* beta-nickel diarsenate in C2/m: r2SCAN+U mean Bader charge (Ni) 1.42 e, mean Bader charge (As) 2.90 e, mean Bader charge (O) -1.24 e
* Au2CuAl in I-4m2: r2SCAN mean Bader charge (Au) -0.98 e, mean Bader charge (Cu) 0.16 e, mean Bader charge (Al) 1.79 e
* MnLaSrO4 in Cmcm: r2SCAN+U formation energy -3.03 eV per atom
* VZrO4 in I41/a: r2SCAN+U energy above hull 29 meV/atom, density 5.35 g/cm³
* Zr4Mo2Sn3C3 in C2/c: r2SCAN mean Bader basin volume (Zr) 13.6 Å³, mean Bader basin volume (Mo) 15.6 Å³, mean Bader basin volume (Sn) 25.7 Å³, mean Bader basin volume (C) 12.7 Å³
* C18H4Cl4N4S4 in P-1: HSE06 calculated band gap 1.83 eV
* Hf10Si7 in P-31m: r2SCAN interband ε2 (0.5 eV) 76, interband ε2 (0.75 eV) 41, interband ε2 (1 eV) 30, interband ε2 (1.25 eV) 25, interband ε2 (1.5 eV) 20, interband ε2 (2 eV) 17
* CrVP2 in Pmc21: r2SCAN quadrupole coupling size (Cr) 3.14 MHz, highest NQR line (Cr) 1.64 MHz
* Al6Y2La in P6/mmm: r2SCAN (remark: metallic, and in good metals electrons carry most of the heat) bulk over shear modulus 1.25, longitudinal sound speed 6.07 km/s, transverse sound speed 3.77 km/s, mean sound speed 4.16 km/s, Debye temperature 441 K, minimum lattice thermal conductivity 0.96 W/(m K)
* V6CoRh in Pm-3: r2SCAN elastic constant (C11) 428 GPa, elastic constant (C12) 119 GPa, elastic constant (C44) 94.0 GPa
* Au4Cu2Ni in I4/mmm: r2SCAN reflectance (450 nm) 58 %, reflectance (550 nm) 64 %, reflectance (633 nm) 62 %, reflectance (650 nm) 63 %
* rhombohedral barium metatitanate: r2SCAN mean Bader charge (Ba) 1.58 e, mean Bader charge (Ti) 2.29 e, mean Bader charge (O) -1.29 e
* Pt3PdRh4 in C2/m: r2SCAN hydrostatic bulk modulus 251 GPa
* C8H12MnN2O4S in Pmc21: r2SCAN+rVV10 Neel temperature 2.2 K, mean field temperature 5.5 K, Curie Weiss temperature -8.2 K, magnon bandwidth 0.65 meV, fastest magnon speed 0.22 km/s, slowest magnon speed 0.14 km/s
* La3SbSe2 in Immm: r2SCAN+rVV10 electrons per atom (filled shells, La 5d) 2.1, electrons per atom (filled shells, La 4f) 0.2, band centre from the Fermi level (filled shells, La 4f) -2.18 eV, electrons per atom (filled shells, Sb 5s) 1.4, band centre from the Fermi level (filled shells, Sb 5s) -9.41 eV, electrons per atom (filled shells, Sb 5p) 3.6
* TaWSe4 in Pm: r2SCAN+rVV10 electrons per atom (filled shells, Ta 5d) 3.9, electrons per atom (filled shells, W 5d) 4.9, band centre from the valence band top (filled shells, W 5d) -2.72 eV, electrons per atom (filled shells, Se 4p) 4.3, band centre from the valence band top (filled shells, Se 4p) -3.14 eV